{"formula": "tetragonal RuNi4Ga5 intermetallic", "sg": "P4/mmm", "xc": "MACE-MPA-0 (machine-learned potential)", "C44 [GPa]": 72.72, "ν (Hill average)": 0.360, "longitudinal wave velocity of the polycrystalline aggregate [km/s]": 5.048, "polycrystalline shear wave velocity [km/s]": 2.362, "elastic-constant Debye temperature T_D [K]": 338.8}
{"formula": "Ba9SrCa2", "sg": "P4/mmm", "case": "neutral Sr-on-Ba antisite (site 2 of 4), 24-atom cell, from the pure elements", "xc": "BEEF-vdW", "remark": "doubtful: it includes the strain energy of another functional's geometry", "defect formation enthalpy ΔH_f [eV]": 0.0}
{"formula": "monoclinic magnesium vanadium oxide (Mg2V2O7)", "sg": "C2/m", "case": "(110) surface, d_slab = 5.0 Å", "xc": "PBEsol", "calculated direct gap E_g,dir [eV]": 2.780}
{"formula": "tetragonal SrAg2Zn2 intermetallic", "sg": "P4/nmm", "xc": "PBEsol", "remark": "without LO-TO splitting", "highest phonon wavenumber at q = 0 (without LO–TO splitting) [cm^-1]": 178}
{"formula": "hexagonal close-packed Ba", "case": "neutral interstitial helium, 36-atom supercell", "xc": "r2SCAN+D3(BJ)", "electronic DOS in a window of about ±0.4 eV centered on the Fermi energy [states/eV per atom]": 1.708}
{"formula": "Sc2SiGeO7", "sg": "Imma", "xc": "r²SCAN", "formation energy per atom [eV atom⁻¹]": -3.1}
{"formula": "tetragonal potassium chromium oxide (K3CrO8)", "sg": "I-42m", "case": "barium at the potassium position (12-fold site), on 1 of 6 sublattice sites", "xc": "HSE06", "calculated widest gap in the density of states around E_F [eV]": 2.074, "calculated energy separation between the highest filled and lowest empty states [eV]": 0.000, "total spin magnetic moment of the cell [Bohr magnetons]": 3, "max. atomic spin moment m_s [Bohr magnetons]": 1.684}
{"formula": "triclinic Sr5RhAg2 intermetallic", "sg": "P-1", "xc": "vdW-DF3-opt2", "electronic DOS in a window of about ±0.4 eV centered on the Fermi energy [states/eV per atom]": 0.627}